{"compound": "ZnV2O6", "space_group": "C2, no. 5", "method": "DFT (PBEsol)", "remark": "doubtful: the cell's symmetry or starting geometry may have kept it from a lower structure", "minimum first-shell distance around Zn [angstrom]": 1.908, "longest Zn–neighbour distance in the first coordination sphere [angstrom]": 1.969}
{"compound": "Zn2In2As2SeS", "space_group": "Pm, no. 6", "method": "r2SCAN meta-GGA", "minimum first-shell distance around Zn [angstrom]": 2.419, "longest Zn–neighbour distance in the first coordination sphere [angstrom]": 2.583}
{"compound": "AgCuZn4", "space_group": "C2/m, no. 12", "method": "r2SCAN meta-GGA", "minimum first-shell distance around Zn [angstrom]": 2.586, "longest Zn–neighbour distance in the first coordination sphere [angstrom]": 3.058}
{"compound": "Pb5ZnSe6", "space_group": "C2/m, no. 12", "method": "r2SCAN meta-GGA", "minimum first-shell distance around Zn [angstrom]": 2.450, "longest Zn–neighbour distance in the first coordination sphere [angstrom]": 2.450}